Task: estimate the DFT (LDA) result for a neutral Co vacancy in La2CoCuC (P4/mmm) (30-atom cell).
Answer: D(E) averaged from about 0.4 eV below to about 0.4 eV above E_F 0.698 states/eV per atom

Task: estimate the DFT (PBEsol) result for the (001) HfTa2Nb2C5 surface (C2/m, no. 12) (10.0 Å thick film).
Answer: D(E) averaged from about 0.2 eV below to about 0.2 eV above E_F 0.373 states/eV per atom

Q: What does r2SCAN+D3(BJ) give for a nanosheet of BiSbTe3 (R3m, no. 160) (1 ML)?
A: The computed VBM–CBM gap is 1.0 eV.

Q: What does MACE-MPA-0+D3(BJ) (machine-learned potential) give for SrBiO3 (R3, no. 146)?
A: The second-order elastic constant C44 is 37.17 GPa, the Poisson's ratio ν_H in the Hill approximation is 0.323, the polycrystalline P-wave velocity is 4.371 km s⁻¹, the polycrystalline transverse sound velocity is 2.234 km s⁻¹ and the Debye temperature derived from elastic moduli is 292.2 K.

Q: What does HSE12 give for the (100) InAl4PSb4 surface (I-4, no. 82) (19.2 Å thick film)?
A: The computed min. direct gap is 1.442 eV.

Task: estimate the DFT (PBEsol) result for a neutral F-site vacancy (V_F) in Rb2TeO2F4 (I4/m, no. 87) (36-atom supercell) (remark: doubtful).
Answer: computed largest gap near E_F 1.219 eV

Q: What does r2SCAN+D3(BJ) give for Ta substituting for Mo (next to 3 S and 3 Se) in WMo2S3Se3 (P3m1) (1 in 8)?
A: The lattice parameter a is 3.252 Å, the cell length c is 18.80 Å, the mean dopant–neighbour distance over the 6 closest atoms is 2.487 Å and the relative variation of the volume per atom is 0.008 %.

Q: What does PET-OMAD-S (machine-learned potential) give for a neutral Zn self-interstitial (Zn_i) in Ba3Zn4Si4 (Immm, no. 71) (33 atoms per supercell, pure elements as reference)?
A: The E_form is 1.3 eV.

Task: estimate the DFT (r2SCAN) result for Ga substituting for Si (Ga_Si) in petedunnite (CaZnSi2O6) (substitution level 1/8).
Answer: total magnetization of the cell 1 Bohr magnetons and largest atomic spin magnetic moment 0.373 Bohr magnetons

Q: What does DFT (r2SCAN) give for KNa2Pb2Cl8 (P-1, no. 2)?
A: The formation energy from the elements is -1.5 eV/atom.

Task: estimate the DFT (r2SCAN) result for YNbN2O (Pmc2_1, no. 26).
Answer: bulk elastic modulus 178 GPa

Task: estimate the AK13 result for Lu substituting for Hf (Lu_Hf) (site 2 of 2) in Sr3CaHf4O12 (Pm, no. 6) (substitution level 1/8).
Answer: total magnetization of the cell 1 Bohr magnetons and largest atomic spin magnetic moment 0.119 Bohr magnetons

Q: What does r2SCAN+rVV10 give for the (100) surface of Pb3CdS4 (Imm2) (8.1 Å film)?
A: The CBM depth below vacuum is 3.2 eV.

Task: estimate the DFT (r2SCAN) result for Au2Cu4Sn3Bi3 (P3m1, no. 156).
Answer: lattice parameter a 4.344 Å and cell length c 15.75 Å

Q: What does DFT (PBEsol) give for the (100) surface of RhGaO4 (I41md) (9.5 Å film)?
A: The D(E) averaged from about 0.2 eV below to about 0.2 eV above E_F is 0.850 states/eV per atom.

Q: What does r2SCAN+D3(BJ) give for the (100) Be4B surface (P4/nmm, no. 129) (10.0 Å thick film)?
A: The computed VBM–CBM gap is 0.0 eV.

Task: estimate the DFT (PBEsol) result for BaSrSnTiO6 (F-43m, no. 216).
Answer: Debye temperature derived from elastic moduli 566.7 K

Task: estimate the HISS result for the (100) TaPd3 surface (Pmmn, no. 59) (9.1 Å thick film) (remark: doubtful: it includes the strain energy of another functional's geometry).
Answer: surface energy σ 1.9 J/m²

Q: What does hybrid DFT (HSE06) give for PdTe (R3m)?
A: The computed VBM–CBM gap is 0.0 eV.
Experimentally, PdTe (NiAs type, P63/mmc) has a band gap of 0 eV (a metal, no gap).

Q: What does DFT (r2SCAN) give for Ru5Ge (P2/m, no. 10)?
A: The D(E) averaged from about 0.4 eV below to about 0.4 eV above E_F is 1.027 states/eV per atom.

Q: What does DFT (r2SCAN) give for Y5TiN6 (C2/m, no. 12)?
A: The D(E) averaged from about 0.4 eV below to about 0.4 eV above E_F is 0.167 states/eV per atom.

Task: estimate the PET-MAD-S 1.6 (machine-learned potential) result for the (010) surface of MgCdTe2 (C2/m) (6.3 Å film).
Answer: surface energy σ 0.6 J/m²

Q: What does r2SCAN+SOC give for Zr5TiNbBi (Amm2, no. 38) (remark: doubtful: the cell and its end members may not have kept one structure)?
A: The alloy formation enthalpy from the Amm2 parent compounds Ti6NbBi and Zr6NbBi is 3.038 meV atom⁻¹.

Q: What does DFT (PBEsol) give for Co4Cu7Al (Cm, no. 8)?
A: The D(E) averaged from about 0.4 eV below to about 0.4 eV above E_F is 0.833 states/eV per atom, the spin polarization near E_F is -51.88 % and the largest atomic spin magnetic moment is 1.397 Bohr magnetons.